{"compound": "wurtzite gallium nitride", "space_group": "No. 186", "system": "complex formed by germanium at the gallium position and oxygen at the nitrogen position", "method": "DFT-HSE06", "remark": "shallow levels aren't counted", "highest stable charge [e]": 2, "lowest stable charge [e]": 0}
{"compound": "monoclinic zirconium dioxide", "system": "complex formed by gallium at the zirconium position and fluorine at an interstitial site", "method": "DFT-HSE06", "remark": "Ga_Zr–F_i(+1) can rearrange into a lower defect; a lower state of Ga_Zr–F_i(+1) may be missing; shallow levels aren't counted", "highest stable charge [e]": 1}
{"compound": "monoclinic hafnia", "system": "complex formed by barium at the hafnium position and magnesium at the hafnium position", "method": "DFT-HSE06", "remark": "the host may rearrange around Ba_Hf–Mg_Hf(0); shallow levels aren't counted", "highest stable charge [e]": 0}
{"compound": "quartz (silica)", "space_group": "No. 154", "system": "complex formed by boron at the silicon position and phosphorus at the silicon position", "method": "DFT-HSE06", "remark": "shallow levels aren't counted", "highest stable charge [e]": 1}
{"compound": "silicon-I", "system": "carbon at an interstitial site", "method": "DFT-HSE06", "remark": "shallow levels aren't counted", "highest stable charge [e]": 1, "lowest stable charge [e]": -1}
{"compound": "α-Al2O3", "space_group": "R-3c", "system": "O vacancy", "method": "DFT-HSE06", "remark": "shallow levels aren't counted", "highest stable charge [e]": 2, "lowest stable charge [e]": -2}
{"compound": "3C-silicon carbide", "system": "aluminum at the silicon position", "method": "DFT-HSE06", "remark": "Al_Si(0) may not be converged; shallow levels aren't counted", "highest stable charge [e]": 0}